Formula, System, Theory, Remark, Result
gas-phase abstraction Cu(iPr-amd) + CH3 → Cu(CH3CH(CH3)NC(CH3)NC(CH3)CH3) + CH4, "iPr-amd: N,N'-diisopropylacetamidinate", transition-state theory with Eckart tunneling on ωB97M-V//ωB97X-D3(BJ), "not checked against measurements; overstated, as the saddle lies below the reactants", log10 of the per-collision reaction probability at 100 °C in the high-pressure limit -1.0; log10 of the per-collision reaction probability at 200 °C in the high-pressure limit -1.7; log10 of the per-collision reaction probability at 300 °C in the high-pressure limit -2.2; log10 of the per-collision reaction probability at 400 °C in the high-pressure limit -2.4
O2 as a molecular interstitial in an amorphous oxide with cation composition In:Ga = 3:1, "void-adjacent site where it sits as triplet O2 in charge state 0, neither O bonded to a metal", DD-PBE0, "a learned potential made the glass; not checked against measurements, and a related check on crystals missed; one site in one model", (-2/0) level's depth below the conduction band minimum 0.69 eV; (-1/0) level's depth below the conduction band minimum 0.95 eV; (-2/-1) level's depth below the conduction band minimum 0.42 eV